r²SCAN predicts that cubic copper(I) chloride [Pa-3] has an electrons per atom (filled shells, Cu 3d) of 9.8, a band centre from the valence band top (filled shells, Cu 3d) of -1.24 eV, an electrons per atom (filled shells, Cl 3p) of 5.6 and a band centre from the valence band top (filled shells, Cl 3p) of -5.08 eV.
r2SCAN+rVV10 predicts that monoclinic InCsCl2 [C2/m] has an electrons per atom (filled shells, Cs 5p) of 6.0, a band centre from the valence band top (filled shells, Cs 5p) of -7.86 eV, an electrons per atom (filled shells, In 5s) of 1.8, a band centre from the valence band top (filled shells, In 5s) of -2.46 eV, an electrons per atom (filled shells, In 5p) of 1.0 and an electrons per atom (filled shells, Cl 3p) of 5.6.
r²SCAN gives monoclinic IrLu2LiO6 [P21/c] an electrons per atom (filled shells, O 2p) of 4.9 and a band centre from the valence band top (filled shells, O 2p) of -3.70 eV.
r2SCAN+rVV10 predicts that rhombohedral PbTl3Na3Cl8 [R-3m] has an electrons per atom (filled shells, Cl 3p) of 5.6 and a band centre from the valence band top (filled shells, Cl 3p) of -1.75 eV.
r²SCAN gives rhombohedral Cu9Mg2Ca [R-3m] an electrons per atom (filled shells, Cu 3d) of 9.8 and a band centre from the Fermi level (filled shells, Cu 3d) of -3.17 eV.
r²SCAN predicts that monoclinic Ru2La6N [P21/c] has an electrons per atom (filled shells, N 2p) of 3.9 and a band centre from the Fermi level (filled shells, N 2p) of -3.16 eV.
r²SCAN predicts that tetragonal Ir2NiMn [I4/mmm] has an electrons per atom (filled shells, Mn 3d) of 5.6, a band centre from the Fermi level (filled shells, Mn 3d) of -2.91 eV, an electrons per atom (filled shells, Ni 3d) of 8.7, a band centre from the Fermi level (filled shells, Ni 3d) of -2.18 eV, an electrons per atom (filled shells, Ir 5d) of 8.0 and a band centre from the Fermi level (filled shells, Ir 5d) of -3.39 eV.
r²SCAN predicts that Gd5Pd2O12 [C2/m] has an electrons per atom (filled shells, O 2p) of 4.8 and a band centre from the Fermi level (filled shells, O 2p) of -2.15 eV.
r2SCAN+rVV10 gives rhombohedral RhTe6Cl3 [R-3c] an electrons per atom (filled shells, Cl 3p) of 5.5 and a band centre from the valence band top (filled shells, Cl 3p) of -2.70 eV.
r²SCAN gives rhombohedral Co10Mn4VGe5 [R-3m] an electrons per atom (filled shells, Ge 4s) of 1.4, a band centre from the Fermi level (filled shells, Ge 4s) of -10.20 eV, an electrons per atom (filled shells, Ge 4p) of 3.3 and a band centre from the Fermi level (filled shells, Ge 4p) of -4.74 eV.
r²SCAN gives Y3Rh2Sn [P4/mmm] an electrons per atom (filled shells, Sn 5p) of 2.9 and a band centre from the Fermi level (filled shells, Sn 5p) of -2.66 eV.
r2SCAN+rVV10 predicts that hexagonal Gd5Sb3 [P63/mcm] has an electrons per atom (filled shells, Gd 5d) of 2.2, a band centre from the Fermi level (filled shells, Gd 5d) of -2.28 eV, an electrons per atom (filled shells, Gd 4f) of 7.0, a band centre from the Fermi level (filled shells, Gd 4f) of -5.96 eV, an electrons per atom (filled shells, Sb 5s) of 1.5 and a band centre from the Fermi level (filled shells, Sb 5s) of -10.00 eV.
r2SCAN+rVV10 gives orthorhombic PdCuBiTe3 [P212121] an electrons per atom (filled shells, Pd 4d) of 9.3, a band centre from the valence band top (filled shells, Pd 4d) of -3.09 eV, an electrons per atom (filled shells, Te 5s) of 1.8, a band centre from the valence band top (filled shells, Te 5s) of -11.34 eV, an electrons per atom (filled shells, Te 5p) of 4.3 and a band centre from the valence band top (filled shells, Te 5p) of -2.95 eV.
r²SCAN predicts that orthorhombic NbTaZr2Ge2 [Immm] has an electrons per atom (filled shells, Zr 4d) of 3.1, a band centre from the Fermi level (filled shells, Zr 4d) of -1.86 eV, an electrons per atom (filled shells, Ta 5d) of 4.0, a band centre from the Fermi level (filled shells, Ta 5d) of -2.13 eV, an electrons per atom (filled shells, Nb 4d) of 4.4 and a band centre from the Fermi level (filled shells, Nb 4d) of -2.11 eV.
r²SCAN predicts that beta-dicalcium silicate has an electrons per atom (filled shells, Si 3p) of 0.9, a band centre from the valence band top (filled shells, Si 3p) of -3.72 eV, an electrons per atom (filled shells, O 2p) of 5.3 and a band centre from the valence band top (filled shells, O 2p) of -2.13 eV.
r²SCAN gives monoclinic RuBi2LiO6 [P21/c] an electrons per atom (filled shells, O 2p) of 4.9 and a band centre from the valence band top (filled shells, O 2p) of -3.49 eV.
r²SCAN gives hexagonal Ta3RuS6 [P6322] an electrons per atom (filled shells, Ru 4d) of 7.1, a band centre from the Fermi level (filled shells, Ru 4d) of -2.92 eV, an electrons per atom (filled shells, Ta 5d) of 4.0, an electrons per atom (filled shells, S 3p) of 4.4 and a band centre from the Fermi level (filled shells, S 3p) of -4.80 eV.
r²SCAN predicts that hexagonal AlNb3B8 [P6/mmm] has an electrons per atom (filled shells, Nb 4d) of 4.1, a band centre from the Fermi level (filled shells, Nb 4d) of -4.29 eV, an electrons per atom (filled shells, Al 3p) of 1.4, a band centre from the Fermi level (filled shells, Al 3p) of -8.69 eV, an electrons per atom (filled shells, B 2p) of 2.6 and a band centre from the Fermi level (filled shells, B 2p) of -5.98 eV.
r2SCAN+U predicts that cubic UHg2TlCl6 [Fm-3m] has an electrons per atom (filled shells, Tl 6s) of 1.9, a band centre from the valence band top (filled shells, Tl 6s) of -3.79 eV, an electrons per atom (filled shells, Tl 6p) of 0.7, an electrons per atom (filled shells, Hg 5d) of 10, a band centre from the valence band top (filled shells, Hg 5d) of -3.58 eV and an electrons per atom (filled shells, U 6d) of 2.5.
r²SCAN predicts that orthorhombic Ga3Sr2Ge [Pmm2] has an electrons per atom (filled shells, Ga 4s) of 1.1, a band centre from the Fermi level (filled shells, Ga 4s) of -6.94 eV, an electrons per atom (filled shells, Ga 4p) of 2.6, a band centre from the Fermi level (filled shells, Ga 4p) of -2.60 eV, an electrons per atom (filled shells, Ge 4s) of 1.3 and a band centre from the Fermi level (filled shells, Ge 4s) of -8.99 eV.
r²SCAN predicts that hexagonal Al2Cu4ZrCa [P-6m2] has an electrons per atom (filled shells, Zr 4d) of 3.3, a band centre from the Fermi level (filled shells, Zr 4d) of -2.37 eV, an electrons per atom (filled shells, Cu 3d) of 9.7, a band centre from the Fermi level (filled shells, Cu 3d) of -3.39 eV, an electrons per atom (filled shells, Al 3p) of 2.8 and a band centre from the Fermi level (filled shells, Al 3p) of -2.74 eV.
r²SCAN predicts that tetragonal InNi2Zr2 [P42/mnm] has an electrons per atom (filled shells, In 5p) of 2.5 and a band centre from the Fermi level (filled shells, In 5p) of -2.77 eV.
r²SCAN gives monoclinic Sn3FeSc3 [C2/m] an electrons per atom (filled shells, Sc 3d) of 1.9, a band centre from the Fermi level (filled shells, Sc 3d) of -1.55 eV, an electrons per atom (filled shells, Fe 3d) of 6.8, a band centre from the Fermi level (filled shells, Fe 3d) of -2.37 eV, an electrons per atom (filled shells, Sn 5s) of 1.4 and a band centre from the Fermi level (filled shells, Sn 5s) of -7.82 eV.
r2SCAN+U gives triclinic VPO5H [P-1] an electrons per atom (filled shells, O 2p) of 5.0 and a band centre from the valence band top (filled shells, O 2p) of -3.88 eV.
r2SCAN+rVV10 predicts that monoclinic SnTeS4 [P2/m] has an electrons per atom (filled shells, S 3p) of 4.5 and a band centre from the valence band top (filled shells, S 3p) of -2.74 eV.
r2SCAN+rVV10 predicts that orthorhombic NaFr3Br4 [Cmmm] has an electrons per atom (filled shells, Br 4p) of 5.8 and a band centre from the valence band top (filled shells, Br 4p) of -0.55 eV.
r2SCAN+rVV10 gives tetragonal Sr2RbCsAs2 [P4mm] an electrons per atom (filled shells, As 4p) of 4.9 and a band centre from the valence band top (filled shells, As 4p) of -0.66 eV.
r²SCAN gives YbCo3 [R-3m] an electrons per atom (filled shells, Yb 5d) of 2.3, a band centre from the Fermi level (filled shells, Yb 5d) of -2.89 eV, an electrons per atom (filled shells, Yb 4f) of 13.6, a band centre from the Fermi level (filled shells, Yb 4f) of -0.57 eV, an electrons per atom (filled shells, Co 3d) of 7.7 and a band centre from the Fermi level (filled shells, Co 3d) of -2.67 eV.
r²SCAN predicts that monoclinic Ga3Ti4Hf2C3 [C2/c] has an electrons per atom (filled shells, Hf 5d) of 2.9, an electrons per atom (filled shells, Ti 3d) of 2.8, a band centre from the Fermi level (filled shells, Ti 3d) of -2.39 eV, an electrons per atom (filled shells, Ga 4s) of 1.1, a band centre from the Fermi level (filled shells, Ga 4s) of -6.37 eV and an electrons per atom (filled shells, Ga 4p) of 2.4.
r²SCAN predicts that orthorhombic RuCaO4 [Pbcn] has an electrons per atom (filled shells, Ru 4d) of 5.4, a band centre from the valence band top (filled shells, Ru 4d) of -5.26 eV, an electrons per atom (filled shells, O 2p) of 4.9 and a band centre from the valence band top (filled shells, O 2p) of -3.45 eV.
r²SCAN gives rhombohedral Pd2LaSb [R-3m] an electrons per atom (filled shells, Sb 5s) of 1.5, a band centre from the Fermi level (filled shells, Sb 5s) of -10.28 eV, an electrons per atom (filled shells, Sb 5p) of 3.6 and a band centre from the Fermi level (filled shells, Sb 5p) of -3.51 eV.
r²SCAN predicts that FrAg2F7 [C2/c] has an electrons per atom (filled shells, Ag 4d) of 8.9, a band centre from the valence band top (filled shells, Ag 4d) of -3.13 eV, an electrons per atom (filled shells, F 2p) of 5.6 and a band centre from the valence band top (filled shells, F 2p) of -2.23 eV.